First-principles data

A freestanding sheet of rhombohedral Sb₂Se₂Te (space group R3m) (1 monolayer) was studied in HSE06@PBE (remark: doubtful), where its electron affinity equals 3.96 eV.
The Cl_O defect in rhombohedral InCu₃O₂ (space group R3̄m) (1 out of 8) was studied in revPBE (remark: doubtful: it includes the strain energy of another functional's geometry), where its substitution energy equals 0.87 eV.
a monoclinic InGa₂Al₂As₅(010) slab (space group Cm) (4.1 Å thick) was studied in r²SCAN, where its electron affinity equals 3.56 eV.
The Si_N defect (site 1 of 2) in hexagonal boron nitride (space group P6̄m2) (1 out of 24) was studied in rVV10, where its substitution energy equals 8.20 eV.